Crystal & Symmetry & Case & Method & Remark & Result \\
\hline
initially bare Pt(111), after adsorbing 22.5 H per nm² & - & reaction 1/2 H2(g) → H(surface), 0.80 nm² cell & rev-vdW-DF2//r2SCAN+rVV10 & r2SCAN+rVV10 missed its lab check; a rebuilt layer, which a real surface needn't reach; r2SCAN+rVV10's magnetism here may be an artefact & mean reaction energy (from zero up to this coverage) -0.28 eV; mean reaction energy (from 15.0 per nm² up to this coverage) -0.07 eV \\
single Rh adatom on Si(111), with one CH3 on each top Si atom & - & unreacted with the surface & PBEsol & the same calculation in r2SCAN+rVV10 missed its lab check; may include a change of the surface itself; an atom lies within the surface & binding energy against the free atom (positive if bound) 5.94 eV \\
amorphous InGaZnO₄ (a-InGaZnO₄) & - & O atom (bonded to 1 In, 1 Ga and 1 Zn; 3.78 Å from the defect) at interstitial H (charge +1; as a hydroxyl; nearest metals Ga at 2.5 Å, Zn at 2.6 Å, Zn at 2.7 Å, In at 2.7 Å and Zn at 3.1 Å) & r2SCAN & not checked against measurements; a learned potential made the glass; without the cell's charged background, about 0.2 eV higher per unit of positive charge; with the core hole its sign may differ & initial-state O 1s binding-energy shift (relative to its element's mean in the defect-free film) -0.01 eV; initial-state O 1s binding-energy shift (relative to the same atom without the defect) 0.18 eV \\
Al(CH₃CH(CH₃)O)Cl₂ on the Al-terminated Al₃Ti(110) surface & - & - & r2SCAN+rVV10//rev-vdW-DF2 & the same calculation in rev-vdW-DF2 missed its lab check & adsorption energy (negative if bound) -2.82 eV; formation energy (against Al(s), CH4(g), H2O(g), HCl(g) and H2(g)) -3.35 eV \\
CaF₂ & Fm3̄m & Ge on the Ca site & HSE06 & a charge may not be stable & emission width at 300 K (hole capture at charge -1) 0.92 eV \\
Si replacing Al at the (112)[11̄0] STGB in θ-CuAl₂ & - & substituting for Al 1.9 Å from the boundary plane, one solute atom per 0.83 nm² & r2SCAN & not checked against measurements & segregation energy from a substitutional site in bulk CuAl2 (negative if bound) 0.03 eV \\
the reaction Mo(PhEt)2* → Mo(PhEt)* + PhEt* on Mo(110) precovered with 9.1 H per nm² & - & 1.75 nm² cell, PhEt: ethylbenzene & harmonic transition-state theory on r2SCAN+rVV10//rev-vdW-DF2 & the same calculation in rev-vdW-DF2 missed its lab check on clean surfaces' barriers; the path may rise further; only an estimate, as no saddle converged; may be too fast, as any rise to the separated fragments isn't counted & log10 of the forward rate constant in s⁻¹ (200 °C) 1.9; log10 of the forward rate constant in s⁻¹ (300 °C) 3.7; log10 of the forward rate constant in s⁻¹ (400 °C) 5.0 \\
N dangling bond (backed by two Si) with added H near the interface of SiO2 on Si3N4 (model 2) & - & 1.2 Å into the amorphous Si3N4 from interface 2 & r2SCAN & one site in one model; this method missed its lab check & N-H bond length (charge state 0) 1.007 Å; harmonic N-H stretch wavenumber (charge state 0) 3616 cm-1; anharmonic N-H stretch wavenumber (charge state 0) 3472 cm-1; harmonic N-D stretch wavenumber (charge state 0) 2642 cm-1; anharmonic N-D stretch wavenumber (charge state 0) 2565 cm-1 \\